DFT results

Calculations on gadolinium aluminate (R-3c) (uniaxial strain ∥ [1-100]: +2%) with PBE (remark: doubtful: the cells may differ in a second way, such as a distortion that only some of them made, so their differences needn't come from the stated change) yield a directional harmonic mean hole mass ⟨1/m_h*⟩⁻¹ of 2.082 m_e, a strain energy of 3.220 meV/atom and a uniaxial stress (tension positive) of 5.488 GPa.

With PBE, we obtain for W₂TeO₉ (Cmmm) (pressure: 10 GPa) (remark: doubtful) a directional harmonic mean hole mass ⟨1/m_h*⟩⁻¹ of 1.647 m_e.

Calculations on CaCd₂P₂ (P-3m1) (ε_biax = -2% in the (0001) plane) with PBE+D3 yield a directional harmonic mean hole mass ⟨1/m_h*⟩⁻¹ of 0.191 m_e.

With rev-vdW-DF2, we obtain for ordered GeSe₀.₃₇₅Te₀.₆₂₅ (Cm) (remark: doubtful: the gap is so narrow that the bands may be inverted) a directional harmonic mean hole mass ⟨1/m_h*⟩⁻¹ of 0.298 m_e.

With PBE, we obtain for ordered Mg₀.₅Zn₀.₅O (R-3m) (ε_biax = -1% in the (0001) plane) a directional harmonic mean hole mass ⟨1/m_h*⟩⁻¹ of 1.074 m_e, a strain energy of 2.310 meV/atom and a mean in-plane stress (negative in compression) of -3.528 GPa.

With r²SCAN, we obtain for a sheet of BiAs5Se2Te7 (remark: doubtful: two programs disagree under PBEsol) a directional harmonic mean hole mass ⟨1/m_h*⟩⁻¹ of 0.356 m_e.

With PBE, we obtain for B1 lithium chloride a directional harmonic mean hole mass ⟨1/m_h*⟩⁻¹ of 1.181 m_e.

With PBEsol, we obtain for a 2D slab of gallium telluride (-0.5% in-plane biaxial strain) a directional harmonic mean hole mass ⟨1/m_h*⟩⁻¹ of 0.322 m_e, a strain energy of 0.470 meV/atom and an avg. in-plane σ_2D (tension > 0) of -0.281 N/m.

Calculations on WMoS4 (P-6m2) (+1.5% biaxial strain in the (0001) plane) with optB88-vdW yield a directional harmonic mean hole mass ⟨1/m_h*⟩⁻¹ of 0.621 m_e.

With PBEsol, we obtain for HfZrTi₂O₈ (Pmm2) a directional harmonic mean hole mass ⟨1/m_h*⟩⁻¹ of 1.764 m_e.

Calculations on HfZrO4 (Pc) with PBE yield a directional harmonic mean hole mass ⟨1/m_h*⟩⁻¹ of 1.842 m_e.

Calculations on LiCrC₂O₆ (R32) with LDA (remark: doubtful) yield a directional harmonic mean hole mass ⟨1/m_h*⟩⁻¹ of 7.227 m_e.